Computed values

- Li2SiSe3 [Cmc21, no. 36]: DFT (r2SCAN) density 3.35 g/cm³, energy above competing phases 9 meV/atom, cohesive energy 3.57 eV/atom